| compound | symmetry | system | theory | remark | result | measured |
|---|---|---|---|---|---|---|
| I1 Na1 O6 Pb2 | P21/c, #14 | - | DFT (LDA) | - | computed width of the largest electronic gap close to EF 2.922 eV; computed energy gap between occupied and unoccupied states 2.922 eV | - |
| Sr2H3NO6 | P-62m | Si substituting for N, 16.7% Si | DFT-HSE06 | - | computed width of the largest electronic gap close to EF 4.639 eV; computed energy gap between occupied and unoccupied states 0.338 eV; total magnetic moment per cell 1 μB; max. atomic spin moment ms 0.221 μB | - |
| ReO2F3 | P21/c | Cl substituting for O (site 2 of 2), 1 in 16 | DFT-HSE06 | doubtful | computed width of the largest electronic gap close to EF 2.621 eV | - |
| H6NC2OCl | P21/m, #11 | - | TASK | - | computed width of the largest electronic gap close to EF 5.436 eV; computed energy gap between occupied and unoccupied states 5.436 eV | - |
| Rb2Ba3Cu2Sb2S10 | C2/m | - | vdW-DF-cx | - | computed width of the largest electronic gap close to EF 1.377 eV; computed energy gap between occupied and unoccupied states 1.377 eV | - |
| Cu1 O1 Se1 Y1 | P4/nmm, #129 | Li atom occupying a Cu lattice site (LiCu), site fraction 1/8 | optB86b-vdW | - | computed width of the largest electronic gap close to EF 1.423 eV; computed energy gap between occupied and unoccupied states 1.423 eV | undoped Cu1 O1 Se1 Y1 (tetragonal, P4/nmm): optical gap = 2.58 eV (powder, direct, diffuse reflection) |
| beta-YPS | - | Rh atom occupying an Y lattice site (RhY), site fraction 1/6 | CAM-B3LYP | - | computed width of the largest electronic gap close to EF 7.688 eV; computed energy gap between occupied and unoccupied states 7.688 eV | - |
| NbVO5 | Pmn21 | - | HISS | - | computed width of the largest electronic gap close to EF 4.227 eV; computed energy gap between occupied and unoccupied states 4.227 eV; arithmetic mean of the Voigt and Reuss shear moduli 52.09 GPa; Hill-averaged Young's modulus 137.5 GPa; polycrystalline Poisson's ratio ν (Hill average) 0.320 | - |
| Mo4 S2 Se3 Te3 | P1, #1 | Br atom occupying a Te lattice site (BrTe) (site 3 of 3), site fraction 1/6 | MS-B86bl | - | computed width of the largest electronic gap close to EF 0.560 eV; computed energy gap between occupied and unoccupied states 0.000 eV | - |
| Cu1 Lu1 Pb1 Se3 | Cmcm, #63 | Zr atom occupying a Lu lattice site (ZrLu), site fraction 1/6 | DFT-HSE06 | doubtful: the moment doesn't fit the electron count, so bands are partly filled on this k-mesh | computed width of the largest electronic gap close to EF 1.242 eV; computed energy gap between occupied and unoccupied states 0.000 eV; total magnetic moment per cell 0.750 μB; max. atomic spin moment ms 0.278 μB | - |
| As2 Ba2 Ca2 O1 | I4/mmm, #139 | Te atom occupying an As lattice site (TeAs), site fraction 1/10 | optB88-vdW | - | computed width of the largest electronic gap close to EF 0.581 eV; computed energy gap between occupied and unoccupied states 0.000 eV | - |
| double perovskite Sr2YSbO6 | - | Cl atom occupying an O lattice site (ClO) (site 3 of 3), site fraction 1/24 | DFT-HSE06 | - | computed width of the largest electronic gap close to EF 3.448 eV; computed energy gap between occupied and unoccupied states 0.839 eV; total magnetic moment per cell 1 μB; max. atomic spin moment ms 0.174 μB | - |
| Al1 Cu1 S1 Te1 | Cc, #9 | As atom occupying a Te lattice site (AsTe), site fraction 1/10 | DFT-HSE06 | - | computed width of the largest electronic gap close to EF 1.896 eV; computed energy gap between occupied and unoccupied states 0.385 eV; total magnetic moment per cell 1 μB; max. atomic spin moment ms 0.218 μB | - |
| SnSSe | - | neutral Sn vacancy (next to 4 S and 2 Se) in a sheet, 24-atom cell | DFT-HSE06 | - | computed width of the largest electronic gap close to EF 1.165 eV; computed energy gap between occupied and unoccupied states 1.165 eV | - |
| LiNbO3-type zinc metatitanate | R3c, #161 | Mo atom occupying a Zn lattice site (MoZn), site fraction 1/8 | DFT-r2SCAN | - | computed width of the largest electronic gap close to EF 1.978 eV; computed energy gap between occupied and unoccupied states 0.628 eV | undoped ZnTiO3 (R-3): band gap = 3.06 eV |
| Au1 K1 Rb1 Sb1 | Amm2, #38 | Zn atom occupying an Au lattice site (ZnAu), site fraction 1/8 | DFT-HSE06 | - | computed width of the largest electronic gap close to EF 1.111 eV; computed energy gap between occupied and unoccupied states 0.000 eV | - |
| RbSbS2 | P-1 | Pb substituting for Sb (site 2 of 2), 25% Pb | DFT-HSE06 | - | computed width of the largest electronic gap close to EF 1.965 eV; computed energy gap between occupied and unoccupied states 0.000 eV | - |
| Al2 Ga2 In1 P5 | I-4m2, #119 | - | DFT (LDA) | - | computed width of the largest electronic gap close to EF 1.204 eV; computed energy gap between occupied and unoccupied states 1.204 eV | - |
| barium boride | Pm-3m, #221 | - | DFT-HSE06 | - | computed width of the largest electronic gap close to EF 0.277 eV; computed energy gap between occupied and unoccupied states 0.277 eV | - |
| phenacite-type trigermanium tetranitride | - | Ru atom occupying a Ge lattice site (RuGe), site fraction 1/12 | DFT-HSE06 | - | computed width of the largest electronic gap close to EF 2.108 eV; computed energy gap between occupied and unoccupied states 2.108 eV | - |
| In2Al2PSb3 | Pm | - | DFT-HSE06 | - | computed width of the largest electronic gap close to EF 0.310 eV; computed energy gap between occupied and unoccupied states 0.310 eV | - |
| double perovskite LiLa2ReO6 | - | - | HSEsol | - | computed width of the largest electronic gap close to EF 1.715 eV; computed energy gap between occupied and unoccupied states 1.317 eV; max. atomic spin moment ms 1.058 μB | - |
| Bi1 Ca2 O6 Ta1 | R-3, #148 | neutral O interstitial (O_i), calculated in a cell of 30 atoms | DFT-PBEsol | doubtful: the cells may differ in a second way, such as a distortion that only some of them made, so their differences needn't come from the stated change | computed width of the largest electronic gap close to EF 2.713 eV; computed energy gap between occupied and unoccupied states 2.713 eV | - |
| monoclinic indium orthovanadate | C2/m, #12 | Te atom occupying an In lattice site (Te_In) (site 1 of 2), 12.5% Te-doped | DFT-HSE06 | - | computed width of the largest electronic gap close to EF 2.280 eV; computed energy gap between occupied and unoccupied states 1.462 eV; total magnetic moment per cell 1 μB; max. atomic spin moment ms 0.160 μB | - |